When the reaction N-H* + VO(OiPr)3 → N-VO(OiPr)2* + iPrOH (first ligand exchange) on β-Si3N4(0001) with 6.0 NH2 and 6.0 NH per nm² (1.50 nm² cell) is calculated with rev-vdW-DF2//r2SCAN+rVV10 (remark: not checked against measurements), the ΔE<sub>ads</sub> before reaction (negative if bound) is -0.81 eV, the ΔE<sub>rxn</sub> from the separated reactants to the separated products is -0.05 eV, the pre-desorption reaction energy, from separated reactants to adsorbed products is -0.43 eV and the desorption energy of the gas-phase product is 0.38 eV.
When the etch step *AlF2 + HF(g) → *AlF2-F + H (on 1 O), where F is shared with Al (HF splitting its H-F bond; once the site has reacted with 2 HF) on clean α-Al<sub>2</sub>O<sub>3</sub>(1-102) surface (1.22 nm² surface cell) is calculated with HSE06-D3(BJ)//r2SCAN+rVV10 (remark: not checked against measurements), the energy of adsorption before reaction (negative = favourable) is -0.83 eV, the E<sub>rxn</sub> (product minus isolated reactants) is -1.93 eV and the energy change for the same dissociation from isolated reactants to the lowest-energy product found, in any bonding arrangement is -2.12 eV.